Simulation summary

## TlPb2Br5 in I4/mcm, No. 140
HSE06+D3 results
theoretical least direct gap: 3.83 eV
density: 6.83 g/cm³
energy above competing phases: -14 meV/atom

## CsCuO2 in Cmcm, No. 63
r²SCAN results
density: 4.33 g/cm³
energy above competing phases: -78 meV/atom
cohesive energy: 3.71 eV/atom